Formula	Symmetry	System	Method	Result
Ti2CrPt9	P4/mmm	-3% biaxial strain in the (110) plane	GGA-PBEsol	strain along the (110) plane normal 3.058 %
VCu3	Fm-3m, cubic	-	r2SCAN+rVV10	average DOS within approximately ±0.2 eV of the Fermi level 0.530 states/eV per atom; mean carrier speed at the Fermi energy 3.023 10⁵ m/s